DFT results

Q: What does GGA-PBEsol give for a neutral B interstitial in hexagonal WC [P6̄m2] (biaxially strained by -1.5% in the (0001) plane, cell of 36 atoms) (remark: doubtful: the average over energy may be far from the value at the Fermi level itself, and can even change the other way)?
A: The electronic DOS in a window of about ±0.4 eV centered on the Fermi energy is 0.131 states/eV per atom.

Task: estimate the GGA-PBEsol result for Al₂Na₂SiGe [P4mm].
Answer: electronic DOS in a window of about ±0.4 eV centered on the Fermi energy 0.165 states/eV per atom

Task: estimate the GGA-PBE result for a substitutional Ti impurity at the Hf site in Ta₂HfC₃ [P3̄m1] (1 of 4 replaced).
Answer: electronic DOS in a window of about ±0.4 eV centered on the Fermi energy 0.301 states/eV per atom

Task: estimate the GGA-PBEsol result for a substitutional N impurity at the O site (next to 2 Ta) in TaHfBa₂O₆ [P4/mmm] (with 8.33% nitrogen).
Answer: electronic DOS in a window of about ±0.4 eV centered on the Fermi energy 0.128 states/eV per atom

Task: estimate the vdW-DF-C09 result for Al₃InC₃ [P6̄m2].
Answer: electronic DOS in a window of about ±0.4 eV centered on the Fermi energy 0.258 states/eV per atom

Task: estimate the r²SCAN+D3(BJ) result for Bi substituting for Te in vulcanite CuTe [Pmmn] (25% Bi).
Answer: electronic DOS in a window of about ±0.4 eV centered on the Fermi energy 0.340 states/eV per atom

Task: estimate the GGA-PBE result for Te5Se3 [Pm-3m].
Answer: electronic DOS in a window of about ±0.4 eV centered on the Fermi energy 0.559 states/eV per atom

Task: estimate the vdW-DF-cx result for a substitutional Ge impurity at the Al site in AlPdLi₂ [F4̄3m] (1 of 8 replaced) (remark: doubtful).
Answer: electronic DOS in a window of about ±0.4 eV centered on the Fermi energy 0.358 states/eV per atom

Task: estimate the GGA-PBEsol result for Cu₉NiPt₂ [P4/mmm] (remark: doubtful).
Answer: electronic DOS in a window of about ±0.4 eV centered on the Fermi energy 0.476 states/eV per atom

Task: estimate the optB88-vdW result for Al substituting for Si (next to 4 Si and 8 Ti) in Ti4Si3Ge [Fmmm] (8.33% Al).
Answer: electronic DOS in a window of about ±0.4 eV centered on the Fermi energy 0.611 states/eV per atom

Task: estimate the r²SCAN result for neutral antisite Ga on the Te sublattice in ordered In₀.₅Ga₀.₅Te [R3̄m] (28 atoms per supercell).
Answer: electronic DOS in a window of about ±0.4 eV centered on the Fermi energy 0.333 states/eV per atom

Task: estimate the GGA-PBE result for a neutral H interstitial in TiP-type ZrAs [P63/mmc] (32-atom cell).
Answer: electronic DOS in a window of about ±0.4 eV centered on the Fermi energy 0.377 states/eV per atom

Q: What does r²SCAN give for Hf₂CN [C2/m]?
A: The electronic DOS in a window of about ±0.4 eV centered on the Fermi energy is 0.239 states/eV per atom.

Q: What does rVV10 give for Hf5Al2C3 [R-3m]?
A: The electronic DOS in a window of about ±0.4 eV centered on the Fermi energy is 0.283 states/eV per atom.

Task: estimate the r²SCAN result for Hf₂CSn MAX phase.
Answer: electronic DOS in a window of about ±0.4 eV centered on the Fermi energy 0.333 states/eV per atom

Q: What does GGA-PBEsol give for neutral antisite Si on the C sublattice in Ge₄SiC [P3m1] (24 atoms per supercell)?
A: The electronic DOS in a window of about ±0.4 eV centered on the Fermi energy is 0.117 states/eV per atom.

Q: What does r²SCAN+SOC give for ZnCdSi₂Bi₄ [I4̄]?
A: The electronic DOS in a window of about ±0.4 eV centered on the Fermi energy is 0.099 states/eV per atom.

Task: estimate the optB86b-vdW result for a substitutional Y impurity at the Hf site (next to 6 Se) in TaHfSe₃Te [Pm] (with 25% yttrium) (remark: doubtful).
Answer: electronic DOS in a window of about ±0.4 eV centered on the Fermi energy 0.373 states/eV per atom

Q: What does GGA-PBEsol give for a substitutional O impurity at the N site (site 2 of 3) in TiZrHfN₃ [C2] (1 of 15 replaced)?
A: The electronic DOS in a window of about ±0.4 eV centered on the Fermi energy is 0.385 states/eV per atom.

Q: What does r²SCAN+D3(BJ) give for N substituting for S (site 5 of 6) in NbSnS3Se [Cm] (1 in 18)?
A: The electronic DOS in a window of about ±0.4 eV centered on the Fermi energy is 0.218 states/eV per atom.

Task: estimate the GGA-PBE result for IrPd2NiGe2 [P4/nmm].
Answer: electronic DOS in a window of about ±0.4 eV centered on the Fermi energy 0.425 states/eV per atom

Q: What does GGA-PBE give for a substitutional Ta impurity at the Ti site in Co₄TiSc [F4̄3m] (1 of 4 replaced)?
A: The electronic DOS in a window of about ±0.4 eV centered on the Fermi energy is 1.316 states/eV per atom, the spin polarization around the Fermi energy is -31.90 %, the total spin moment per cell is 9.961 μ_B and the max. atomic spin moment ms is 0.832 μ_B.

Task: estimate the revPBE result for a sheet of CuAl2S4.
Answer: electronic DOS in a window of about ±0.4 eV centered on the Fermi energy 0.372 states/eV per atom

Task: estimate the GGA-PBEsol result for ZnCu₂ [I4/mmm].
Answer: electronic DOS in a window of about ±0.4 eV centered on the Fermi energy 0.285 states/eV per atom

Task: estimate the GGA-PBE result for neutral antisite Mn on the Ni sublattice in C1b MnNiSb (24 atoms per supercell) (remark: doubtful).
Answer: electronic DOS in a window of about ±0.4 eV centered on the Fermi energy 0.332 states/eV per atom, spin polarization around the Fermi energy 71.27 %, total spin moment per cell 29 μ_B and max. atomic spin moment ms 3.683 μ_B

Q: What does GGA-PBEsol give for a neutral vacancy on the Hf sublattice (site 1 of 2) in ordered Hf₀.₈Zr₀.₂C [R3̄m] (30 atoms per supercell)?
A: The electronic DOS in a window of about ±0.4 eV centered on the Fermi energy is 0.321 states/eV per atom.

Q: What does GGA-PBEsol give for Co₃FeZr₂ [R3̄m]?
A: The electronic DOS in a window of about ±0.4 eV centered on the Fermi energy is 1.181 states/eV per atom, the spin polarization around the Fermi energy is -23.20 % and the max. atomic spin moment ms is 1.918 μ_B.

Q: What does GGA-PBE give for a neutral Si vacancy (next to 1 Ni and 3 Ru) in Mo3RuNi2Si3 [P3m1] (36-atom cell)?
A: The electronic DOS in a window of about ±0.4 eV centered on the Fermi energy is 0.555 states/eV per atom.

Q: What does r²SCAN+D4 give for In₂Au₄Rb [I4/mcm]?
A: The electronic DOS in a window of about ±0.4 eV centered on the Fermi energy is 0.317 states/eV per atom.

Task: estimate the GGA-PBE result for ordered GaP₀.₅Sb₀.₅ [R3m].
Answer: electronic DOS in a window of about ±0.4 eV centered on the Fermi energy 0.061 states/eV per atom

Q: What does GGA-PBEsol give for SnVNb₂O₈ [Imm2]?
A: The electronic DOS in a window of about ±0.4 eV centered on the Fermi energy is 0.408 states/eV per atom, the spin polarization around the Fermi energy is 45.40 % and the max. atomic spin moment ms is 1.875 μ_B.

Task: estimate the GGA-PBEsol result for PdPtGeSi [P2₁/m].
Answer: electronic DOS in a window of about ±0.4 eV centered on the Fermi energy 0.272 states/eV per atom